Within r2SCAN+rVV10, Mn on the Hf site (Mn_Hf) in 1T-HfS₂ is found to have a d_min(Mn–S), q = 0 of 2.39 angstrom, a manganese displacement from the lattice site in the 0 charge state of 0.01 angstrom, a d_min(Mn–S), q = -1 of 2.38 angstrom and a manganese displacement from the lattice site in the -1 charge state of 0.00 angstrom.